Computed values

Q: What does HSE06 hybrid DFT give for a pair made of Ca replacing Hf and an O-site vacancy (CaHf–VO) in baddeleyite-type HfO2 (charge +1, spin 1/2, on the O site with 3 Hf at a mean 2.08 Å, about C1 symmetry, nucleus: O with 3 Hf at 2.02 to 2.15 Å, 2.93 Å from the atom with the most spin) (remark: this charge is never the stable one)?
A: The ¹⁷O HFC principal value A_ii (lowest in magnitude) is 0.51 MHz, the ¹⁷O principal hyperfine coupling constant (middle by magnitude) is 0.86 MHz, the largest-magnitude principal value of the ¹⁷O hyperfine tensor is -11.9 MHz and the A_iso^core(¹⁷O) is 3.44 MHz.